Calculated properties

1. OH-covered SiO2 (101) surface (α-cristobalite model) with 4.9 (Si-O)3Si-OH groups per nm², etch step (*CH2)(*O)2SiF + HF(g) → (*O)2SiF2 + *CH3 (HF breaking the Si-C back bond; CH2 in place of one of the site's O neighbours), 1.63 nm² surface cell: transition-state theory on rev-vdW-DF2//r²SCAN+rVV10 (remark: r2SCAN+rVV10 missed its lab check on barriers) log10 r (r in s⁻¹ per free site) from the gas phase at 1 Torr, 250 °C -13.2, log10 r (r in s⁻¹ per free site) from the gas phase at 1 Torr, 600 °C -6.8, log10 of the kinetic constant in s⁻¹ for the adsorbed molecule passing over the barrier at 25 °C -25.0, log10 of the kinetic constant in s⁻¹ for the adsorbed molecule passing over the barrier at 250 °C -8.8, log10 of the kinetic constant in s⁻¹ for the adsorbed molecule passing over the barrier at 600 °C -0.2
2. clean Si(001)-2×1, with one Ge atom just under the site, reaction GeH4(g) → GeH3* + H* (dissociative adsorption) at the two atoms of one dimer (bare Si and bare Si), 2.36 nm² cell: transition-state theory on HSE06-D3(BJ)//r²SCAN+rVV10 (remark: r2SCAN+rVV10 missed its lab check on barriers) log10 r (r in s⁻¹ per free site), from the gas phase at 1 Torr and 400 °C 4.0, log10 r (r in s⁻¹ per free site), from the gas phase at 1 Torr and 600 °C 3.8, log10 r (r in s⁻¹ per free site), from the gas phase at 1 Torr and 800 °C 3.7, log10 r (r in s⁻¹ per free site), from the gas phase at 1 Torr and 1000 °C 3.7, log10[k(400 °C)/s⁻¹], starting from the adsorbed state 9.8, log10[k(600 °C)/s⁻¹], starting from the adsorbed state 10.3